cubic Al3Sc (space group #221), Ta substituting for Sc at the (111) antiphase boundary, fault vector 1/2[1-10] by r2SCAN (VASP) (remark: not checked against measurements; the reference site may not be converged) → segregation energy at the site closest to the fault plane (negative = bound) -0.492 eV, change in the fault energy per 1% of sites (of the Sc sites, estimated for a dilute random solution) -6.0 mJ/m²
cubic Ge (space group #227), Au interstitial at the (111) intrinsic stacking fault, defect charge of +1 by r2SCAN (VASP) (remark: not checked against measurements; the reference site may not be converged) → E_seg at the most favorable fault site, negative for attraction to the fault -0.271 eV